DFT results

compound & system & method & remark & result \\
\hline
Ag ad-cluster of 6 atoms on Ta(110) & lowest total energy among the structures sampled, no cluster-surface reaction & PBEsol & the same calculation in r2SCAN+rVV10 missed its lab check & binding energy per atom relative to isolated adatoms (positive = bound) 0.04 eV; ΔE for detaching one adatom to infinite separation on the surface -0.01 eV; excess energy per atom relative to the bulk metal -0.30 eV; energy released per atom on forming the adsorbed cluster from free gas-phase atoms (positive if exothermic) 3.39 eV; fragmentation energy into adsorbed clusters of 4 and 2 atoms 0.03 eV; fragmentation energy into adsorbed clusters of 3 and 3 atoms 0.04 eV \\
a-In-Sn-O with an In:Sn atomic ratio of 5:1 & - & HSE06 & a learned potential made the glass; not checked against measurements & share of the highest filled state on In 5 %; share of the highest filled state on Sn 0 %; share of the highest filled state on O 95 % \\
Cu$_2$O(100) with 5.6 bridging OH per 100 Å² (model for the native oxide on copper) & bis(ethylcyclopentadienyl)ruthenium adsorbed, surface cell area 1.43 nm² & r2SCAN+rVV10 & - & adsorption-induced dipole moment per cell, positive if its positive end points away from the surface 0.31 e Å; ΔZPE for adsorption 0.01 eV; harmonic ΔS of adsorption at 250 °C and 1 bar -187 J/(mol K) \\
Cu_2/F:Si(100)-(2×1), each dimer atom singly F-capped & most stable structure found, including reactions with the surface & HSE06+D3(BJ)//r2SCAN+rVV10 & the same calculation in r2SCAN+rVV10 missed its lab check; an atom lies within the surface; it reacts with the surface, and a lower structure may well be missing & energy released per atom on forming the adsorbed cluster from free gas-phase atoms (positive if exothermic) 2.19 eV \\
step BF* + H* → HF* + B* on the (111) facet of Ir & - & RPBE//rev-vdW-DF2 & the saddle is only one stage's, and another may be higher; DFT didn't follow the whole path & activation barrier with respect to the separately adsorbed reactants 2.25 eV \\
pair of neutral Cr and Pd atoms in vacuum & lowest-energy state found, classical scattering from the repulsive branch, Cr incident on Pd at rest, as a function of laboratory energy & scalar-relativistic r2SCAN & not checked against measurements & cross-section for nuclear stopping at an energy of 149 eV 251 eV Å²; cross-section for nuclear stopping at an energy of 447 eV 478 eV Å²; cross-section for nuclear stopping at an energy of 1489 eV 900 eV Å²; cross-section for nuclear stopping at an energy of 4466 eV 1430 eV Å² \\
amorphous indium gallium oxide with an atomic In:Ga ratio of 1:1 & O atom (bonded to 2 In and 2 Ga at 1.89 to 2.21 Å), quenched sample no. 3, free of defects & r2SCAN with semicore states & such values missed their lab check; a learned potential made the glass; the sign means little, as η is near 1 & ¹⁷O quadrupole coupling C_Q (eQV_zz/h) -0.93 MHz \\
Nb at the Mo Σ3 (112) symmetric tilt GB with [1$\bar{1}$0] tilt axis (bcc) & areal solute density 1/0.73 nm⁻² & r2SCAN & only its sign was checked against measurements & Rice-Wang change in cleavage work per impurity atom (negative when embrittling), impurity at its minimum-energy site on either cleaved surface -0.15 eV; change in work of separation per unit area (solute at its most stable site on either fracture surface) -0.03 J/m² \\
Mo(NH$_2$)I$_3$* → Mo(NH)I$_3$* + H* on the Mo/N-terminated β-Mo$_2$N(001) surface & - & harmonic transition-state theory on RPBE//rev-vdW-DF2 & the program warned about an electronic state; close to its periodic image, so may depend on the cell's size & log₁₀ of the forward rate constant k$_f$ (s⁻¹) at 200 °C 2.0; log₁₀ of the forward rate constant k$_f$ (s⁻¹) at 300 °C 4.0; log₁₀ of the forward rate constant k$_f$ (s⁻¹) at 400 °C 5.5 \\
gas-phase reaction RuCp(dmpd) + NH3 → Ru(dmpd)(NH2) + CpH & dmpd: 2,4-dimethylpentadienyl & PBE0-D3(BJ) & not checked against measurements; the saddle lies below the separated products; the barrier from the reactants' complex may be much higher & enthalpy of activation at 298 K (one step, relative to separated reactants) 173.3 kJ mol⁻¹; activation entropy at 298 K and 1 bar for a single step, relative to separated reactants -164 J/(mol K) \\
N_Si + H near the SiO$_2$/Si(001) interface & at a depth of 2.8 Å in the Si from interface 1 & r2SCAN & one site in one model; includes a wider rearrangement of the stack; not checked against measurements & ΔE$_{pass}$ (molecular H$_2$ reference, E$_F$ at Si midgap, negative if exothermic) -0.75 eV \\
Ru(CH$_2$CCH$_2$)* → Ru* + CH$_2$CCH$_2$* on the Ru(0001) surface & - & optB88-vdW//rev-vdW-DF2 & the same calculation in rev-vdW-DF2 missed its lab check & energy barrier for the surface reaction from the adsorbed initial state 0.21 eV \\